First-principles data

ScMg2Au (F-43m, cubic) by r²SCAN => formation enthalpy -0.45 eV/atom
Ba2CaBi2CuF14 (C2/c) by r²SCAN => formation enthalpy -3.19 eV/atom